Simulation summary

Si0.5Ge0.5(100)-(2×1) with its dimer atoms each bearing one F, etch step (*Si)GeF3 + *Si-F → *Si + *Si + GeF4(g) (GeF4 leaving, with a neighbour's F; once the site has reacted with 2 F2), Ge site with initial d(Ge–F) = 1.70, 1.74, 1.75 Å and d(Ge–Si) = 2.38 Å, 1.22 nm² supercell by RPBE//r2SCAN+rVV10 (remark: not checked against measurements; one random arrangement of the alloy; other bonds change too) => E_rxn to the adsorbed product state 1.31 eV
the reaction Rh(CH3C(O)CHC(CH2)O)(acac)2* → Rh(acac)2* + CH3C(O)CHC(CH2)O* on Rh(111) precovered with 15.9 Si per nm², 1.57 nm² cell, acac: acetylacetonate by optB88-vdW//rev-vdW-DF2 (remark: this method puts whole depositions too far uphill) => reaction energy with each species adsorbed separately -1.87 eV
H-terminated Si(100)-(2×1), one H per dimer atom, etch step (*Si)2(*SiH)SiF + F2(g) → (*Si)(*SiH)SiF2 + *SiF (F2 breaking the Si-Si back bond), simulation cell with a 1.18 nm² cross-section parallel to the surface by RPBE//r2SCAN+rVV10 (remark: not checked against measurements) => product energy with respect to the separated reactants -6.21 eV
bare Ru(0001), reaction Ru(C6H6)(chd) → C12H13Ru* + H* (by C-H scission; Ru(C6H6)(chd) = (benzene)(1,3-cyclohexadiene)ruthenium) at a full inhibitor layer of acetylacetone (enol) (bound by Hacac → C5H7O2* + ½ H2; 2.5 per nm²), less one molecule per cell,, 1.57 nm² cell by optB88-vdW//r2SCAN+rVV10 (remark: not checked against measurements; a spectator ligand has slipped on or left its metal; its electronic state is in doubt) => reaction energy before product desorption, relative to the separated reactants -0.53 eV
reaction Mo(Cp)* + H* → Mo* + CpH* on Mo(110) by RPBE//rev-vdW-DF2 (remark: this method puts whole depositions too far uphill) => reaction energy with each species adsorbed separately 0.51 eV
densified amorphous SiO2, reaction Si-O + HF → Si-F + H-O of one molecule with one Si-O bond, at one 1.65 Å bond picked for a low transition state, with the attacked Si bonded to 4 O, and the leaving O to 2 Si at an angle of 124° to the bond by rev-vdW-DF2 on r2SCAN+rVV10 geometries (remark: the same calculation in r2SCAN+rVV10 missed its lab check on reaction energies; the glass is a bond-switching model) => reaction energy ΔE referenced to the isolated molecule and the bare glass, negative if favorable -0.89 eV
elementary step SiCl2* → SiCl* + Cl* on the Si-terminated (210) surface of TiSi (cell with b < c < a) by optB88-vdW//rev-vdW-DF2 (remark: not checked against measurements) => reaction energy with each species adsorbed separately -0.06 eV
surface reaction AlH(CH3)F* → AlH(CH3)* + F* on the Al-terminated γ-TiAl(110) surface by r2SCAN+rVV10//rev-vdW-DF2 (remark: this method puts whole depositions too far uphill; the slab's lower magnetic state isn't used) => reaction energy with each species adsorbed separately 0.42 eV
elementary step RuF2* + * → RuF* + F* on RuAl(100) with Al termination by rev-vdW-DF2 (remark: this method puts whole depositions too far uphill) => reaction energy with each species adsorbed separately -0.41 eV
TiF4 + SiCl3 → TiF3 + SiCl3F reaction with all species adsorbed on Si-terminated TiSi2(111) in the C54 structure by optB88-vdW//rev-vdW-DF2 (remark: this method puts whole depositions too far uphill) => reaction energy with each species adsorbed separately 0.14 eV
the reaction CH3CCH2* + O* → CH3CCH* + OH* on W(110) by RPBE//rev-vdW-DF2 (remark: not checked against measurements) => reaction energy with each species adsorbed separately -0.14 eV
amorphous HfO2 surface bearing 6.7 OH groups per nm², reaction Ta(NMe2)5 → Ta(NMe2)4* + NMe2* (with one of the surface's OH pulled off it and onto the Ta, so that the unit has no bond to the surface; Ta(NMe2)5 = pentakis(dimethylamido)tantalum), cell footprint 1.19 nm² by rev-vdW-DF2//r2SCAN+rVV10 (remark: not checked against measurements; a product has no bond to the surface, and might desorb; one patch of a glass that a learned potential made) => reaction energy before product desorption, relative to the separated reactants -0.71 eV
amorphous InGaZnO4 surface bearing 6.9 OH groups per nm², reaction O-H* + Ru(EtCp)2 → O-Ru(EtCp)* + EtCpH (Ru(EtCp)2 = bis(ethylcyclopentadienyl)ruthenium) at a full inhibitor layer of butanethiol (bound by BuSH + OH* → C4H9S* + H2O; 5.2 per nm²), less one molecule per cell,, cell footprint 1.16 nm² by rev-vdW-DF2//r2SCAN+rVV10 (remark: not checked against measurements; one patch of a glass that a learned potential made; the reference layer relaxed to a lower form; the slab has a lower form) => ΔE, separated reactants → separated products 2.34 eV
dissociation of adsorbed TiBr into adsorbed Ti and adsorbed Br on N/Ti-terminated TiN(100) by optB88-vdW//rev-vdW-DF2 (remark: this method puts whole depositions too far uphill) => reaction energy with each species adsorbed separately 0.97 eV
clean CoO(100), ligand transfer O* + SF4 → O-SF3* + F*, which hands F to a top Co atom (originally bonded to 5 O), simulation cell with a 1.42 nm² cross-section parallel to the surface by HSE06-D3(BJ)//r2SCAN+rVV10 (remark: not checked against measurements) => product energy with respect to the separated reactants -0.87 eV, reaction energy ΔE = E(product) − E(separated reactants), most favorable site found -1.18 eV
dissociation Al(C2H5)(acac)* → Al(C2H5)* + acac* on the Al/Sc-terminated Al3Sc(111) surface, acac: acetylacetonate by rev-vdW-DF2 (remark: this method puts whole depositions too far uphill) => reaction energy with each species adsorbed separately 0.10 eV